First-principles data

substrate-free HfO₂ film with a thickness of 6 cation layers, cut parallel to the (100) plane of the polar Pca21 crystal, 2 Nd_Hf (2nd cation layer) + 1 V_O per 1×2 cell, cell area 51 Å², clean slab, polar axis ∥ [001] by one-shot HSE06 on r2SCAN+rVV10 orbitals and geometries (remark: the same calculation in r2SCAN+rVV10 missed its lab check; the doped film is only metastable; the doped film is only metastable with the dopants in the middle; includes a rearrangement of a face with the dopants in the middle) -> segregation energy from the film's middle (negative if favorable) -0.150 eV per Nd